RPA, on RPBE's structures run on (130) CGeV3 surface (Cmcm), sites: 1 finished: adsorption energy of N in the RPA = -1.04 eV
RPA, on RPBE's structures run on (100) AlSe3Y4 surface (Pm-3m), sites: 1 finished: adsorption energy of N in the RPA = -0.80 eV
RPA, on RPBE's structures run on (110) CuSb3Sn2 surface (Cc), sites: 1 finished: adsorption energy of N in the RPA = 1.19 eV
RPA, on RPBE's structures run on (131) CoMoTi4 surface (Cmmm), sites: 1 finished: adsorption energy of N in the RPA = -2.58 eV
RPA, on RPBE's structures run on TiMoC2 (R-3m), (10-14) surface, sites: 1 finished: adsorption energy of N in the RPA = 0.05 eV
RPA, on RPBE's structures run on (131) Co5Fe surface (Cmmm), sites: 1 finished: adsorption energy of N in the RPA = 0.35 eV